r²SCAN run on PbGe3 [#156], (11-20) surface plane, 4.2-Å-thick slab finished: E_vac − E_VBM = 4.9 eV